First-principles data

Lu₂S₃ (space group Pnma); rev-vdW-DF2; calculated direct band gap 0.587 eV
TiIr (space group P4/mmm), -0.8% uniaxial strain along [001]; GGA-PBEsol; N(E) within ~0.2 eV of EF 0.975 states/eV per atom; Fermi velocity averaged over the Fermi surface 4.285 10⁵ m/s; uniaxial tensile stress (negative in compression) -2.007 GPa
Na₃WO₄ (space group I-42m); LAK (remark: doubtful: a missing or small moment may come from starting with too little spin, or none); N(E) within ~0.2 eV of EF 0.483 states/eV per atom
Sn₃Ge₂Si₇ (space group Cm), +2.4% uniaxial strain parallel to [001]; GGA-PBEsol; N(E) within ~0.4 eV of EF 0.155 states/eV per atom; total energy per atom referenced to zero strain 2.746 meV atom⁻¹; uniaxial tensile stress (negative in compression) 1.533 GPa